When the initial uptake of PCl3 with no inhibitor on Si0.5Ge0.5(100)-(2×1), with one Cl on each dimer atom versus amorphous SiO2 with 4.1 OH per nm² (precursor at 10 Pa) is calculated with transition-state theory on r²SCAN+rVV10 (no better than guessing on published processes) (remark: this method missed its lab check on sticking probabilities; first steps on ideal surfaces, not a film's selectivity; one patch of a glass that a learned potential made; the limits are for a further step that takes 1 s or no time; the slab has a lower form; this approach missed its lab check on selectivity), the lower limit of [log10 R_uptake(Cl-terminated SiGe) − log10 R_uptake(SiO2)] at 400 °C is -12.8, the lower limit of [log10 R_uptake(Cl-terminated SiGe) − log10 R_uptake(SiO2)] at 500 °C is -12.9, the lower limit of [log10 R_uptake(Cl-terminated SiGe) − log10 R_uptake(SiO2)] at 600 °C is -13.0, the upper limit of log10 uptake-rate selectivity for Cl-terminated SiGe over SiO2 at 400 °C is -7.4, the upper limit of log10 uptake-rate selectivity for Cl-terminated SiGe over SiO2 at 500 °C is -6.5 and the upper limit of log10 uptake-rate selectivity for Cl-terminated SiGe over SiO2 at 600 °C is -5.8.